Computed values

Li4CuNCl2 (space group Immm) by r2SCAN+D3(BJ) -> calculated band-gap energy 1.43 eV
Ti<sub>2</sub>N (10-11) surface (space group P-31m), thickness t = 12.9 Å by hybrid DFT (HSE06) -> calculated band-gap energy 0.00 eV
BiSF (space group P3m1), two-dimensional crystal, number of layers: 1 by HSE06+D3 -> calculated band-gap energy 2.82 eV
Pt<sub>2</sub>Pd<sub>7</sub> (10-10) surface (space group P-62m), thickness t = 6.6 Å by r2SCAN+SOC -> calculated band-gap energy 0.00 eV
rubidium hexaiodopalladate(IV) (Rb₂PdI₆) (space group Fm3̄m), (1 1 1) slab, 12.8 Å thick film by SCAN+rVV10 -> calculated band-gap energy 0.36 eV
GdRu<sub>2</sub>B<sub>2</sub> (010) surface (space group Fddd), thickness t = 6.7 Å by DFT (r2SCAN) -> calculated band-gap energy 0.00 eV
MnRh<sub>3</sub>Ga<sub>2</sub> (space group P2/m) by DFT (r2SCAN) -> calculated band-gap energy 0.00 eV
VPd<sub>3</sub> (111) surface (space group Pm-3m), thickness t = 11.1 Å by DFT (r2SCAN) -> calculated band-gap energy 0.00 eV
NaZnAsO<sub>4</sub> (space group I-4) by DFT-PBEsol -> calculated band-gap energy 2.88 eV
MgTiAu<sub>4</sub> (110) surface (space group P4/mmm), thickness t = 4.8 Å by DFT (r2SCAN) -> calculated band-gap energy 0.00 eV
KNa<sub>2</sub>P (010) surface (space group Pmmn), thickness t = 12.8 Å by HSE12 -> calculated band-gap energy 1.11 eV
CaCu<sub>2</sub>GeS<sub>4</sub> (100) surface (space group I-42m), thickness t = 5.8 Å by hybrid DFT (HSE06) -> calculated band-gap energy 2.26 eV